Simulation summary

Task: estimate the HSE result for andalusite (Al2SiO5).
Answer: calculated Eg^dir 6.859 eV
Measurements on it find a band gap of 9.2 eV (andalusite, 300 K, normal-incidence specular reflectance).

Task: estimate the GGA-PBEsol result for CrPd9Au2 (I4/mmm, tetragonal) (I4/mmm chemical order, 67% hetero-pairs).
Answer: spin polarization near EF 21.69 %

Task: estimate the GGA-PBEsol result for TiSiSe (P4/nmm, tetragonal) (remark: without LO-TO splitting).
Answer: maximum zone-center phonon frequency (no LO-TO splitting) 403 cm-1

Q: What does r²SCAN give for MnFe4Ni3 (C2, monoclinic)?
A: The ΔEf is 0.00 eV/atom.

Q: What does MACE-MPA-0 (machine-learned potential) give for Pd5Cu (P-62m, hexagonal)?
A: The cell volume per atom is 15.1 A^3/atom.

Q: What does GGA-PBEsol give for MnAgF6 (R-3, rhombohedral)?
A: The largest local magnetic moment (spin contribution) is 2.477 Bohr magnetons.

Task: estimate the MACE-MPA-0 (machine-learned potential) result for Sc10Sb3P5Te2 (Amm2, orthorhombic).
Answer: G_VRH 47.78 GPa, Hill-averaged Young's modulus 118.0 GPa, Poisson's ratio (Voigt–Reuss–Hill average) 0.235, longitudinal sound velocity vl (polycrystalline) 5.503 km/s, S-wave velocity of the polycrystalline material 3.237 km/s and elastic-constant Debye temperature TD 379.5 K

Q: What does r²SCAN give for PdNiInSb (P4mm, tetragonal)?
A: The ΔEf is -0.16 eV/atom.

Q: What does GAM give for Au5Li4 (I4/mmm) (remark: doubtful)?
A: The electronic density of states near the Fermi level (within about 0.2 eV) is 0.375 states/eV per atom.

Task: estimate the rev-vdW-DF2 result for HfZr2S3Se3 (R3) (-0.5% uniaxial strain along [11-20]) (remark: doubtful).
Answer: average electron effective mass 0.52 m_0

Q: What does RPA@r²SCAN give for GeH4 (germane) (C2/c, monoclinic)?
A: The ΔEf is 0.32 eV/atom.

Task: estimate the r²SCAN+D3(BJ) result for Lu2S3 (lutetium sulfide) (Pnma, orthorhombic) (in the unit cell of Bi2S3).
Answer: average electron effective mass 0.81 m_0

Q: What does HSE give for Ce2N2Cl5 (Cmmm, orthorhombic) (remark: doubtful: it includes the strain energy of another functional's geometry)?
A: The ΔEf is -0.97 eV/atom.

Task: estimate the HISS result for La2Y4Au4ZnAgIn6 (Imm2).
Answer: calculated energy band gap 0.00 eV

Task: estimate the r²SCAN+rVV10 result for TaS (tantalum monosulfide) (P63/mmc, hexagonal).
Answer: calculated energy band gap 0.00 eV

Task: estimate the GGA-PBEsol result for Sr4ZnCdSn4O2S12 (P-4, tetragonal).
Answer: C33 77.79 GPa, C44 16.78 GPa, Poisson's ratio (Voigt–Reuss–Hill average) 0.305, longitudinal sound velocity vl (polycrystalline) 4.156 km/s, S-wave velocity of the polycrystalline material 2.202 km/s and elastic-constant Debye temperature TD 251.4 K

Q: What does HSEsol give for ZrSe2 (R-3m)?
A: The calculated energy band gap is 0.83 eV.
Measurements on ZrSe2 (P-3m1) find a band gap of 1.2 eV.

Task: estimate the HSE result for YIrSi3 (I4mm, tetragonal).
Answer: electronic density of states near the Fermi level (within about 0.2 eV) 0.196 states/eV per atom

Task: estimate the PET-OMAD-S (machine-learned potential) result for AlYAu2 (Fm-3m, cubic).
Answer: ΔEf -0.72 eV/atom

Task: estimate the HSE result for a sheet of SnGeO4.
Answer: ionization potential (IP) 9.64 eV

Task: estimate the M06-SX result for CaMn2O5 (Pmmn, orthorhombic) (uniaxially strained by +2% along [001]).
Answer: calculated Eg^dir 2.468 eV and largest local magnetic moment (spin contribution) 2.981 Bohr magnetons

Q: What does HSE06@PBE give for a sheet of GeSb2Te4 (-1% uniaxial strain along a shortest lattice vector) (remark: doubtful)?
A: The ionization potential (IP) is 5.10 eV.

Task: estimate the HSE06+D3(BJ) result for La2CCl2 (P-3m1, trigonal).
Answer: calculated energy band gap 1.17 eV

Q: What does GGA-PBEsol give for Ge4Sn4S2Te5Se (P2/m, monoclinic)?
A: The ΔEf is -0.21 eV/atom.

Q: What does rVV10 give for C10H8Br2I2N2Pd (P-1)?
A: The ΔEf is -0.14 eV/atom.

Q: What does GGA-PBEsol give for Hf2SnO (Fdd2) (at 6 GPa)?
A: The calculated energy band gap is 0.00 eV.

Task: estimate the r²SCAN result for VRh7 (P-6m2).
Answer: density 11.78 g/cc, average nearest-neighbor distance 2.653 Å, unit-cell parameter a 5.403 Å, lattice parameter c 4.300 Å and average of the 12 shortest interatomic distances from the Rh site 2.679 Å

Task: estimate the r²SCAN result for LaZnGe (P63/mmc, hexagonal) (in the unit cell of CaZnGe).
Answer: K0 99 GPa

Task: estimate the GGA-PBEsol result for BaSr2FeO5 (Immm, orthorhombic) (ferromagnetic (001) planes stacked antiferromagnetically).
Answer: electronic density of states near the Fermi level (within about 0.4 eV) 0.328 states/eV per atom, largest local magnetic moment (spin contribution) 2.320 Bohr magnetons and relative energy vs. the run started from ferromagnetic order 5.74 meV per Fe atom

Task: estimate the PET-OMat-S (machine-learned potential) result for Ba2CN2H2 (P-3m1, trigonal).
Answer: cell volume per atom 21.0 A^3/atom

Q: What does HSE give for Ag7Cu (P4/mmm, tetragonal)?
A: The electronic density of states near the Fermi level (within about 0.2 eV) is 0.229 states/eV per atom.

Task: estimate the SG4 result for Cu4In4Se7S (Imm2, orthorhombic) (uniaxially strained by -3.6% along [010]).
Answer: E_strain 6.458 meV/atom and axial stress under uniaxial loading (tensile positive) -2.393 GPa